TiWC (11-20) (P3m1) (7.5 Å thick) was studied in DFT (LDA) (remark: doubtful: it includes the strain energy of another functional's geometry), where its specific surface energy equals 3.75 J/m^2. The (001) surface of WMo (Imma) (13.3 Å film) was studied in DFT-r2SCAN, where its mean NN distance equals 2.686 Å, its z_max − z_min of the slab's atomic positions equals 11.09 Å and its closest atom–atom distance equals 2.639 Å. TiNb2N3 (Cmcm) was studied in DFT-PBEsol, where its atomic volume equals 10.1 Å3/atom. Within DFT-PBE, LiCa4GaAs4 (Cm) is found to have a lattice parameter a of 16.03 Å, a b-axis lattice constant of 4.237 Å and a length of lattice vector c of 7.226 Å. ordered Sb2Se1.5S1.5 (C2/m) was studied in PBE+D3(BJ), where its atomic volume equals 25.0 Å3/atom. Au substituting for Pt in PtNiSi2 (P4mm) (25% Au) was studied in r²SCAN+rVV10, where its near-Fermi-level density of states (DOS, window half-width ≈ 0.4 eV) equals 0.310 states/eV per atom. aluminum antimonide (110) (13.2 Å thick) was studied in LAK, where its electron affinity (EA) equals 3.93 eV. As measured, it has an electron affinity of 3.65 eV (single crystal, (110) face, photoelectric threshold minus gap). Within DFT-PBE, neutral molybdenum on the tungsten site (MoW) in W2MoC3 (P-6m2) (periodic cell with 24 atoms) is found to have a near-Fermi-level density of states (DOS, window half-width ≈ 0.4 eV) of 0.189 states/eV per atom.